Computed values

| formula | case | theory | remark | result |
|---|---|---|---|---|
| polar orthorhombic (Pca21) Hf$_{0.5}$Zr$_{0.5}$O$_2$ with Gd on 6.25% of the cation sites and F on 3.12% of the anion sites | fully relaxed Hf$_{15}$Zr$_{15}$Gd$_2$O$_{62}$F$_2$ supercell, one special quasi-random structure | DFT-HSE06 | - | mean static relative permittivity at constant strain 22.5; static relative permittivity ε$_r$ along the long axis a at constant strain 19.5; κ along b (static, fixed strain) 24.0; ε$_c$ at fixed strain (static, polar axis) 24.1 |
| model native oxide of Cu: Cu$_2$O(100), bridging OH coverage 5.6 per nm² | reaction O-H* + Hf(OiPr)4 → O-Hf(OiPr)3* + iPrOH (Hf(OiPr)4 = tetraisopropoxohafnium), slab cell with a surface area of 1.43 nm² | r²SCAN+rVV10 | this method missed its lab check on barriers; crowded by its periodic images | energy of the transition state with respect to the separated reactants -1.63 eV |